First-principles data

When GaAl<sub>5</sub>O<sub>9</sub> [P3c1] is calculated with DFT-r2SCAN, the net moment is 0.0 μB/atom.